Simulation summary

Fe5 Na1 O11 W1 (#186) | r2SCAN+U | energy of formation -1.81 eV per atom
Be2 Ni1 (#181) | DFT (r2SCAN) | energy of formation -0.31 eV per atom
Al4 La1 Ni1 (#63) | DFT-PBE | energy of formation -0.54 eV per atom
Na2MgSn (P63/mmc) | r2SCAN+rVV10 | energy of formation -0.28 eV per atom
B4 Ta3 (#71) | DFT-PBE | energy of formation -0.78 eV per atom
KO2 (Immm) | hybrid DFT (HSE06) | energy of formation -0.83 eV per atom [measured: KO2 (tetragonal, I4/mmm): formation enthalpy = -284.5 kJ/mol (298 K)]
O5 Pb3 Te1 (#36) | DFT-PBE | energy of formation -1.09 eV per atom
Ga5 Ni1 (#140) | DFT (r2SCAN) | energy of formation -0.15 eV per atom